Calculated properties

Crystal	Space group	Theory	Calculated energy gap [eV]
Ba₄Pt₃Zn	Pmm2	r²SCAN	0.00
Ca₄AlN	Cmcm	r2SCAN+rVV10	0.00
Eu₃MoO₆	R3̄	HSE06	0.00
C₁₈H₂₀MnN₄O₆S₂	P1̄	HSE06	2.24